[r2SCAN+U] tetragonal Ac1 Cd1 Cr2 O8 (#119): electron band mass = 2.30 m_0
[r2SCAN] ZrIr4Ga3 (P4/mmm): ωp = 5.32 eV, rms Fermi velocity ⟨v_F²⟩^(1/2) = 7.43 ×10⁵ m/s, resistivity–mean free path product (ρλ) = 13.5 ×10⁻¹⁶ Ω m², smallest intraband plasma frequency = 4.20 eV, plasma frequency along the direction where it is highest = 7.04 eV, product of resistivity and electron mean free path along the most favourable axis = 7.82 ×10⁻¹⁶ Ω m²
[r2SCAN] rhombohedral Ce3 Na4 Pb1 S8 (#166): ωp = 0.13 eV, rms Fermi velocity ⟨v_F²⟩^(1/2) = 0.10 ×10⁵ m/s, resistivity–mean free path product (ρλ) = 394 ×10⁻¹⁶ Ω m², smallest intraband plasma frequency = 0.02 eV, plasma frequency along the direction where it is highest = 0.16 eV, product of resistivity and electron mean free path along the most favourable axis = 270 ×10⁻¹⁶ Ω m²
[r2SCAN+rVV10 shifted to the HSE06 gap] monoclinic Br4 Ce1 F2 Rb2 (#12): refractive index at 589 nm at 50° to the c axis = 1.73, refractive index at 589 nm in a direction 38° from the a axis = 1.95, refractive index n along [010] at λ = 589 nm = 2.01
[r2SCAN+U] trigonal Ca1 F6 In1 Mo1 (#163): molybdenum site moment = 1.76 Bohr magnetons, fluorine site moment = 0.03 Bohr magnetons
[r2SCAN+U] monoclinic Br8 In1 Na2 Pu1 (#10): In quadrupolar coupling constant CQ (absolute value) = 149 MHz, highest pure quadrupole resonance frequency of indium = 24.7 MHz
[r2SCAN+rVV10] monoclinic Ho1 Se4 U1 (#12): electron m* (∥ b) = 3.9 m_0, electron mass 8° off the c-axis = 8.6 m_0, conduction-band effective mass 8° off the bc-plane normal = 22 m_0
[r2SCAN] orthorhombic Ag1 Au6 Pd1 (#38): elastic stiffness constant C44 = 28.1 GPa, elastic stiffness constant C55 = 25.1 GPa, elastic stiffness constant C66 = 24.4 GPa
[r2SCAN+U+rVV10] C4H14Br2N2NiO6 (P21/c): magnetisation μ0M = 0.084 T
[HSE06] Pr2ZnMnO6 (C2/m) (remark: 4f moments left out): maximum absolute local magnetic moment on Mn (atomic-sphere integration) = 2.62 Bohr magnetons
[r2SCAN+U+rVV10] monoclinic F4 Fe1 H12 N3 O6 P2 (#11): ΔE to next VB (same spin) = 0.00 eV
[r2SCAN] monoclinic La2 Li1 O6 Re1 (#14): elastic stiffness constant C44 = 74.7 GPa, elastic stiffness constant C55 = 54.1 GPa, elastic stiffness constant C66 = 50.8 GPa, elastic stiffness constant C15 = 2.3 GPa, elastic stiffness constant C25 = -6.3 GPa, elastic stiffness constant C35 = -4.0 GPa
[r2SCAN] hexagonal Ga4 Mg6 Sr1 (#187): ratio of absorption cross-section to particle volume for a small sphere suspended in water at wavelengths of 400 to 700 nm = 9.2 μm²/μm³, ratio of absorption cross-section to particle volume for a small sphere suspended in water at wavelengths of 700 to 1350 nm = 4.3 μm²/μm³
[r2SCAN+rVV10] monoclinic Br6 In1 K3 Na2 (#12): electron band mass = 0.90 m_0
[r2SCAN with spin–orbit coupling] hexagonal O2 Rb1 Sc1 (#194): energy separation of the spin-split valence bands = 0.00 meV, valence-band spin-splitting strength αv = 0.00 eV Å, SOC-induced conduction-band spin splitting = 0.00 meV, SOC-induced spin-splitting parameter α (conduction band) = 0.00 eV Å
[r2SCAN] tetragonal Au1 Y2 Zn7 (#115): minimum Zn–Zn interatomic distance = 2.39 Å, dNN(Au–Zn) = 2.56 Å, dNN(Y–Zn) = 3.15 Å
[r2SCAN] cubic Sn2 Sr1 (#227): average Bader volume of Sr = 22.3 Å³, average Bader volume of Sn = 34.3 Å³
[r2SCAN+rVV10] monoclinic Br6 Na1 Rb2 Tl3 (#12): electron density-of-states effective mass = 0.45 m_0, electron effective density of states (Nc) at 300 K = 7.7e+18 cm^-3, CB1–CB2 separation = 0.84 eV, hole effective mass = 2.6 m_0, hole density-of-states effective mass = 3.6 m_0, valence band effective density of states Nv at 300 K = 1.7e+20 cm^-3
[HSE06] orthorhombic Ag2 Hg1 I2 S1 (#36): calculated lowest direct bandgap = 2.44 eV, calculated energy gap including spin-orbit interaction = 2.26 eV, calculated SOC-corrected minimum direct gap = 2.28 eV
[r2SCAN+rVV10] tetragonal ordered Rb₂Te₀.₅S₀.₅ (#123): electron band mass = 0.35 m_0
[r2SCAN] PbFCl-type PmOCl: mh* (ab plane) = 1.6 m_0, c-axis hole effective mass = 6.5 m_0
[r2SCAN+U] PbCd2MnO6 (P21/c): magnetisation μ0M = 0.30 T
[r2SCAN] KNa2 (P63/mmc): 450 nm reflectance = 90 %, 550 nm reflectance = 91 %, 633 nm reflectance = 91 %, 650 nm reflectance = 92 %
[r2SCAN] tetragonal Fe2 Ni1 Pd1 (#139): wavelength of the reflectance dip = 460 nm, reflectivity at the dip = 56 %